vapor-phase conversion of InHCl<sub>2</sub> and BH<sub>3</sub> into InH<sub>2</sub>Cl and BH<sub>2</sub>Cl by exchange of ligands; ωB97X-D3(BJ); In–H internuclear separation for the new bond in the first-listed product 1.70 Å; BO_Mayer(In–H) of the new bond in product 1 0.95; q<sub>Hirshfeld</sub>(In) in product 1 0.55 e